Simulation summary

Crystal	Space group	Case	expt.	Method	Remark	Result
MgSiO3	#12	F(i)⁰, 30 atoms per supercell	-	PBEsol	-	largest shift of a host atom 0.625 Å
ordered Sc0.5Al0.25Ga0.25N	#8	-	-	PBE	-	density 4.830 g/cm³; mean distance to the nearest neighbour 2.123 Å; lattice constant a 10.22 Å; lattice constant b 3.084 Å; lattice constant c 5.360 Å; β of the conventional cell 99.18 °
ordered K2Se0.5Te0.5	#166	-	-	PBEsol+D3(BJ)	-	mean electron mass 0.30 electron masses
NiPS3	#12	-	-	PBE+D3(BJ)	not the ground state	volume 18 Å³ per atom
YSc2InN4(100) surface	#119	thickness t = 4.6 Å	-	PBEsol	-	surface energy 1.0 J/m²
ThRu2Ge2(100) surface	#139	thickness t = 8.5 Å	-	PBEsol	-	work function 4.3 eV
hexagonal Pd2Ge	-	-	-	r2SCAN	-	density of states within about 0.4 eV of the Fermi level 0.236 states/eV per atom
ordered GaP0.5As0.25Sb0.25(11-20) surface	#160	thickness t = 6.1 Å	-	PBE	-	electron affinity 4.7 eV
ordered Mg0.25Cd0.75I2	-	two-dimensional crystal	-	PBE	-	energy of formation -0.8 eV per atom
ordered CdSi0.5Ge0.5As2	#82	-	-	SevenNet-0 (machine-learned potential)	-	shear modulus (Hill average) 14.96 GPa; Young's modulus (Hill average) 41.04 GPa; highest zone-centre vibration of the computed cell 320.6 cm⁻¹; energy of mixing from CdSiAs2 and CdGeAs2 in the I-42d structure 0.394 meV/atom; Poisson's ratio (Hill average) 0.371; longitudinal speed of sound in a polycrystal 3.805 km/s
CdSiSeTe2	#160	-	-	optB88-vdW	-	energy of formation -0.1 eV per atom
ZnIn2Te2Se2	#42	-	-	PBE	doubtful: it includes the strain energy of another functional's geometry	energy of mixing from ZnIn2Se4 and ZnIn2Te4 in the I-42m structure 10.12 meV/atom
wurtzite BN(10-10) surface	-	thickness t = 19.9 Å	-	r2SCAN	-	ionization potential 6.6 eV
HfSn2S5Se	P3m1	neutral Sn interstitial, 36-atom cell, from the pure elements	-	PET-OMat-S+D3(BJ) (machine-learned potential)	-	defect formation energy 0.0 eV
MoN	#194	V(N)⁰, 32 atoms per supercell	-	rVV10	-	density of states within about 0.4 eV of the Fermi level 0.406 states/eV per atom
Ta2Nb2CN3	#156	-	-	PBE	-	density of states within about 0.4 eV of the Fermi level 0.284 states/eV per atom
In2Ga2AlAs5	Cm	neutral In-on-As antisite (site 2 of 5), 30-atom cell, from the pure elements	-	SevenNet-0+D3(BJ) (machine-learned potential)	-	defect formation energy 1.4 eV
Sn2Si4C3Ge3	Cm	-	-	r2SCAN	-	density of states within about 0.4 eV of the Fermi level 0.137 states/eV per atom
Sn3STe2	#164	-	-	r2SCAN	doubtful: it includes the strain energy of another functional's geometry	energy of formation -0.3 eV per atom
In3Al2GaS3Se3	-	two-dimensional crystal	-	PBEsol	-	calculated band gap 2.1 eV
B1 ZrN(110) surface	-	thickness t = 9.6 Å	ZrN (Fm-3m): work function = 3.9 eV	LDA	-	work function 3.1 eV
MgPb	Pmma	(001) surface, 16.0 Å film	-	LDA	-	work function 3.8 eV
CuSnO2	#99	-	-	PBE+D3(BJ)	-	density of states within about 0.2 eV of the Fermi level 0.387 states/eV per atom; mean Fermi velocity 3.529 10⁵ m/s
SnGeSSe	R3m	neutral Se-on-S antisite, 28-atom cell, from the pure elements	-	r2SCAN	-	defect formation energy 0.0 eV